Calculations on Ba4Sn2As5 (space group P2/m) with DFT-r2SCAN yield a volume of 31.9 Å³/atom.
With DFT-PBEsol, we obtain for ordered Mg0.25Zn0.75S0.5Se0.5 (space group Pmm2) a volume of 21.6 Å³/atom.
With DFT-PBEsol, we obtain for Ni3HfSi4 (space group Pm) (-3% (010) biaxial strain) a density of states within about 0.2 eV of the Fermi level of 0.425 states/eV per atom, an energy relative to the unstrained cell of 20.49 meV/atom and a mean in-plane stress, positive in tension of -8.121 GPa.
Calculations on Te (space group P3_121) (+1.8% [11-20]/[1-100] shear strain) with PBEsol+D3 yield an energy relative to the unstrained cell of 1.100 meV/atom and a shear stress of 0.596 GPa.